Calculated properties

When the neutral oxygen vacancy (next to 2 Si and 1 Sn) in ordered Sn0.25Si0.75O2 (C2/m) (pure-element reservoirs, 48-atom supercell) is calculated with r2SCAN+D3(BJ), the formation energy E_f is 5.2 eV.
We ran DFT-PBE on a neutral Li interstitial in HfZrTiGeO8 (I-4) (24-atom cell, from the pure elements) (remark: doubtful: it includes the strain energy of another functional's geometry) and found that its formation energy E_f is 0.8 eV.
We ran DFT-PBEsol on the neutral tantalum vacancy in HfTaSi2 (R-3m) (pure-element reservoirs, 28-atom supercell) and found that its formation energy E_f is 2.0 eV.
We ran DFT-PBEsol on a neutral zirconium antisite on the silicon site (next to 2 Hf, 5 Si, 2 Ti and 1 Zr) in HfZrTi2Si8 (C222) (pure-element reservoirs, 36-atom supercell) and found that its formation energy E_f is 1.5 eV.
We ran PET-MAD-S 1.6 (machine-learned potential) on the neutral magnesium self-interstitial in CaMg14Nb (P-6m2) (pure-element reservoirs, 48-atom supercell) and found that its formation energy E_f is 1.2 eV.
We ran r2SCAN+D3(BJ) on a neutral Al interstitial in Al3BN4 (Cmc21) (32-atom cell, from the pure elements) (remark: doubtful: it includes the strain energy of another functional's geometry) and found that its formation energy E_f is 5.7 eV.
When the neutral calcium vacancy in CaF2 (I4/mmm) (+1% biaxial (001) strain, 24-atom supercell, Ca-rich conditions) is calculated with PBE+D4 (remark: doubtful: it includes the strain energy of another functional's geometry), the formation energy E_f is 13.8 eV.
When a neutral Si interstitial in PbGeSi14 (P-42m) (32-atom cell, from the pure elements) is calculated with PET-OMat-S (machine-learned potential), the formation energy E_f is 2.8 eV.
We ran rev-vdW-DF2 on the neutral tellurium self-interstitial in ordered In0.25Ga0.75Te (P3m1) (pure-element reservoirs, 32-atom supercell) (remark: doubtful: it includes the strain energy of another functional's geometry) and found that its formation energy E_f is 1.4 eV.
When neutral hydrogen at an interstitial site in ordered Ba0.25Sr0.75F2 (Pm-3m) (pure-element reservoirs, 24-atom supercell) is calculated with DFT-r2SCAN, the formation energy E_f is 2.3 eV.
We ran PBE+D3(BJ) on a neutral S vacancy (next to 2 Mo and 1 Nb) in NbWMo2S8 (Pmm2) (24-atom cell, from the pure elements) and found that its formation energy E_f is 3.1 eV.
When a neutral aluminum antisite on the phosphorus site (next to 1 Al and 3 Ga) in Ga5AlP2As4 (Pm) (pure-element reservoirs, 24-atom supercell) is calculated with SevenNet-0+D3(BJ) (machine-learned potential), the formation energy E_f is 2.2 eV.
We ran PBEsol+D3 on a neutral Ga vacancy in GaS (R-3m) (under +2.4% of biaxial strain in the (0001) plane, 52-atom cell, S-rich) (remark: doubtful: it includes the strain energy of another functional's geometry) and found that its formation energy E_f is 1.1 eV.
We ran PET-MAD-S 1.6 (machine-learned potential) on a neutral In interstitial in rock-salt InN (Fm-3m) (32-atom cell, In-rich) and found that its formation energy E_f is 7.7 eV.
We ran DFT-PBE on a neutral indium antisite on the copper site in chalcopyrite CuInSe2 (pure-element reservoirs, 32-atom supercell) (remark: doubtful) and found that its formation energy E_f is 1.1 eV.
We ran AM05 on a neutral Ga vacancy in Ga4As3N (P-43m) (32-atom cell, from the pure elements) (remark: doubtful: it includes the strain energy of another functional's geometry) and found that its formation energy E_f is 2.5 eV.
We ran DFT-PBEsol on a neutral W vacancy in TiWCS (P-6m2) (32-atom cell, from the pure elements) and found that its formation energy E_f is 0.2 eV.
When the neutral nitrogen vacancy (next to 2 Al and 4 Sc) in ordered Sc0.5Al0.5N (P4/mmm) (pure-element reservoirs, 32-atom supercell) is calculated with DFT (LDA) (remark: doubtful: it includes the strain energy of another functional's geometry), the formation energy E_f is 4.3 eV.
When the neutral nitrogen vacancy (next to 3 Ga and 1 In) in InGaAlN3 (P3m1) (pure-element reservoirs, 24-atom supercell) is calculated with PET-OMat-S (machine-learned potential), the formation energy E_f is 2.2 eV.
We ran DFT-r2SCAN on a neutral palladium antisite on the lutetium site in LuPd3 (Pm-3m) (Pd-rich environment, 32 atoms per supercell) and found that its formation energy E_f is 0.3 eV.
When the neutral tin vacancy in SnMgO2 (P2_1/m) (pure-element reservoirs, 32-atom supercell) is calculated with PBE+D3(BJ) (remark: doubtful: it includes the strain energy of another functional's geometry), the formation energy E_f is 3.8 eV.
We ran DFT-PBE on the neutral nitrogen vacancy (site 3 of 4) in ordered In0.75Al0.25N (R3m) (pure-element reservoirs, 32-atom supercell) and found that its formation energy E_f is 1.9 eV.
When a neutral palladium antisite on the silicon site (next to 2 Ni, 2 Pd and 5 Ru) in Ru4PdNi3Si4 (Pm) (pure-element reservoirs, 24-atom supercell) is calculated with rev-vdW-DF2 (remark: doubtful: it includes the strain energy of another functional's geometry), the formation energy E_f is 2.7 eV.
When the neutral silicon vacancy (site 6 of 10) in Ge2Si5 (Cm) (Si-rich environment, 42 atoms per supercell) is calculated with DFT-PBEsol, the formation energy E_f is 2.5 eV.
We ran r2SCAN+D3(BJ) on neutral oxygen at an interstitial site in Sb2SeTe2 (P1) (pure-element reservoirs, 30-atom supercell) and found that its formation energy E_f is -0.8 eV.
We ran DFT-r2SCAN on the neutral indium self-interstitial in InGaO3 (R-3) (pure-element reservoirs, 40-atom supercell) and found that its formation energy E_f is 6.7 eV.
We ran MACE-MPA-0 (machine-learned potential) on a neutral S-on-Co antisite in ZnCo2S4 (Fd-3m) (28-atom cell, from the pure elements) and found that its formation energy E_f is 2.7 eV.
We ran DFT-PBE on the neutral oxygen vacancy in ZrSiO4 (F-43m) (pure-element reservoirs, 24-atom supercell) and found that its formation energy E_f is 5.8 eV.
When a neutral Mg-on-Sn antisite (site 1 of 2) in MgSn2O3 (P21/m) (24-atom cell, from the pure elements) is calculated with PBEsol+D3(BJ) (remark: doubtful: it includes the strain energy of another functional's geometry), the formation energy E_f is -1.8 eV.
We ran MACE-MPA-0 (machine-learned potential) on a neutral hafnium antisite on the silicon site (site 2 of 2) in HfZrSi2O8 (I-4m2) (pure-element reservoirs, 36-atom supercell) and found that its formation energy E_f is 1.1 eV.
We ran DFT (LDA) on the neutral nitrogen vacancy in WN (P3m1) (N-rich environment, 36 atoms per supercell) (remark: doubtful: it includes the strain energy of another functional's geometry) and found that its formation energy E_f is 2.8 eV.
We ran DFT-PBE on the neutral cadmium vacancy in CdTiO3 (Imma) (pure-element reservoirs, 40-atom supercell) (remark: doubtful: it includes the strain energy of another functional's geometry) and found that its formation energy E_f is 4.1 eV.